First-principles data

## Sr3Rh7Cu2 (R-3m, no. 166)
DFT (r2SCAN) results
V/N: 17.8 Å^3/atom

## MnRh2Zn (P4/mmm, no. 123)
DFT (r2SCAN) results
Mn 3d partial density of states at the Fermi level per eV per Mn atom: 0.41
Rh 4d partial density of states at the Fermi level per eV per Rh atom: 0.75
Zn 3d partial density of states at the Fermi level per eV per Zn atom: 0.013

## CuAgAu6 (P4/mmm)
DFT (r2SCAN) results
volume-specific absorption cross-section σ_abs/V of a small sphere in H₂O (400–700 nm): 32 μm²/μm³
volume-specific absorption cross-section σ_abs/V of a small sphere in H₂O (700–1350 nm): 0.80 μm²/μm³

## K3TaO4 (Fmm2, no. 42)
r2SCAN + SOC results
magnitude of the valence-band spin splitting: 0.00 meV
conduction band spin-splitting energy: 0.00 meV

## Fr3RbHg2F9 (P-3m1)
DFT (r2SCAN) results
heat of formation: -2.26 eV atom⁻¹

## ScTiIr2 (P4/mmm, no. 123)
DFT (r2SCAN) results
real part of the dielectric function at 633 nm: 7.2
ε2 at 633 nm: 29

## NaNiPu2S4 (Cmcm, no. 63)
DFT (r2SCAN) results
resistivity × MFP, worst axis: 168 ×10⁻¹⁶ Ω m²
transport spin polarization: 100 %

## Li4CePu3S8 (R-3m, no. 166)
DFT (r2SCAN) results
me* in the ab plane: 9.1 m0

## Rb3GeSe3 (C2/m, no. 12)
r2SCAN+rVV10 results
energy offset between the first and second valence bands: 0.09 eV

## MgAg6Au5 (C2/m, no. 12)
DFT (r2SCAN) results
Fermi-level DOS including spin-orbit effects: 0.29 per eV per atom

## CoPtF6 (R-3, no. 148)
GW (G0W0@r2SCAN) results
theoretical minimum vertical gap between the valence and conduction bands: 3.16 eV
theoretical Eg (with SOC): 2.88 eV
energy separation between the spin-up and spin-down valence band maxima: 1.47 eV
absolute energy difference between the majority- and minority-spin CBMs: 0.05 eV
quasiparticle residue at the top of the valence band: 0.59
QP renormalization factor Z_CBM: 0.68

## Na3Ag3CdCl8 (R-3m)
DFT (r2SCAN) results
Vzz at the Cd nucleus: 0.126 ×10²¹ V/m²
EFG asymmetry (Cd): 0.06

## Ir3Te2Se4 (C2/m, no. 12)
DFT (r2SCAN) results
heat of formation: -0.37 eV atom⁻¹

## Y4N2Te2Se (C2/m, no. 12)
hybrid DFT (HSE06) results
theoretical band gap: 1.08 eV

## Sn3As (Pmm2)
r2SCAN+rVV10 results
intensity reflection coefficient at 450 nm: 74 %
intensity reflection coefficient at 550 nm: 74 %
intensity reflection coefficient at 633 nm: 75 %
intensity reflection coefficient at 650 nm: 76 %

## YCoSn (P-62m, no. 189)
DFT (r2SCAN) results
tin 5p occupation number per atom: 3.0
Sn 5p-band center vs. EF (occupied states): -2.71 eV

## C9H9BrO (P2_1/c, no. 14)
r2SCAN+rVV10 results
mh* (∥ b): 1.3 m0
hole eff. mass (3° from c): 14 m0

## CrNiPt2 (I4/mmm, no. 139)
DFT (r2SCAN) results
magnetization M: 0.00 μB/atom

## RbPbCo2Cl8 (R-3, no. 148)
hybrid DFT (HSE06) results
largest sphere-integrated Co moment magnitude: 2.63 Bohr magnetons
largest sphere-integrated Cl moment magnitude: 0.13 Bohr magnetons
largest sphere-integrated Pb moment magnitude: 0.13 Bohr magnetons

## Ir4PtIn5 (P4/mmm, no. 123)
DFT (r2SCAN) results
shortest Ir–In bond length: 2.79 Å
shortest Pt–In bond length: 2.88 Å

## CaRh2RuO6 (R3, no. 146)
DFT (r2SCAN) results
heat of formation: -1.42 eV atom⁻¹

## Ba3CuPtO6 (C2/c, no. 15)
DFT (r2SCAN) results
heat of formation: -2.03 eV atom⁻¹

## Zr2Nb (C2/m, no. 12)
DFT (r2SCAN) results
V/N: 21.4 Å^3/atom

## Cu4CoGe2S7 (C2, no. 5)
DFT (r2SCAN) results
splitting between the top valence band and the next same-spin band: 0.16 eV